Computed values

Compound; Symmetry; Functional; Shear modulus [GPa]; Young's modulus [GPa]
Rb3In2Sb3; Cmcm; DFT-r2SCAN; 11; 28
Ge1 La1 Si1; I41md, #109; DFT-r2SCAN; 25; 68
Ag3SnSe4; I-42m; r²SCAN+rVV10; 9; 26
Ge3 Sc1 Te6; P21/m, #11; r²SCAN+rVV10; 15; 37
Pb1 S1 Sc3; Cmcm, #63; DFT-r2SCAN; 39; 100
NdFe3(BO3)4; R32; r²SCAN+U; 56; 152
beta-V2N; P-31m; DFT-r2SCAN; 151; 385
C2 Nb2 Zr1; R-3m, #166; DFT-r2SCAN; 133; 333
Be2 S3 Zn1; Fdd2, #43; DFT-r2SCAN; 55; 138
Au5 Ca4 Ge3; Cm, #8; DFT-r2SCAN; 34; 88
Ag2 Ba1 Cu1 O8 V2; P-1, #2; DFT-r2SCAN; 23; 61
Br3 In1 La3; Pm-3m, #221; r²SCAN+rVV10; 24; 60
Nb1 Se4 Tl3; I-43m, #217; DFT-r2SCAN; 7; 18
Al1 In1 Na2 S4; I-4, #82; r²SCAN+rVV10; 10; 28
magnesium thiochromite; Fd-3m, #227; DFT-r2SCAN; 36; 95
Ru4 Si1 V3; R-3m, #166; DFT-r2SCAN; 122; 319